Simulation summary

With HSE06@PBE, we obtain for corundum-type indium sesquioxide a theoretical bandgap of 2.65 eV. Experiment gives it a band gap of 3.0 eV (corundum type, approximate).
Calculations on the orthorhombic WMo2(001) surface (Fmmm) (thickness t = 13.4 Å) with EAM (force field) yield a surface energy per unit area of 2.06 J m⁻².